Calculations on tetragonal SrHfNiAs₂ in #119 with r2SCAN+rVV10 yield a formation energy of -0.99 eV atom⁻¹. Calculations on tetragonal Pt₂MgGa in #123 with DFT-PBEsol yield a formation energy of -0.72 eV atom⁻¹. Calculations on rhombohedral ordered In₀.₈Ga₀.₂P₀.₆As₀.₄ in #160 with DFT-r2SCAN yield a formation energy of -0.37 eV atom⁻¹. With DFT-r2SCAN, we obtain for In3AsSb2 in Pmm2 a formation energy of -0.27 eV atom⁻¹. Calculations on trigonal Ba₃CaFe₂O₉ in #164 with DFT-HSE06 (remark: not the ground state) yield a formation energy of -2.06 eV atom⁻¹. Calculations on orthorhombic Mg₂Cd₂BeSe₅ in #44 with DFT-PBEsol yield a formation energy of -0.83 eV atom⁻¹. Calculations on monoclinic HgTlGaSnBr₄ in #8 with DFT-HSE06 yield a formation energy of -0.70 eV atom⁻¹. With MS2, we obtain for Sc2AlGa in Fm-3m a formation energy of -0.52 eV atom⁻¹. Calculations on hexagonal Sc₆RhP₂ in #189 with DFT-HSE06 yield a formation energy of -1.00 eV atom⁻¹. With PET-MAD-S 1.6 (machine-learned potential), we obtain for monoclinic ordered Mg₀.₂₅Zn₀.₅Cd₀.₂₅Te in #6 a formation energy of -0.71 eV atom⁻¹. With DFT (LDA), we obtain for cubic PtZnAgSb in #216 (remark: doubtful: it includes the strain energy of another functional's geometry) a formation energy of 0.10 eV atom⁻¹. With r2SCAN+D3(BJ), we obtain for orthorhombic Rb₂CaBrClI₂ in #71 a formation energy of -2.26 eV atom⁻¹.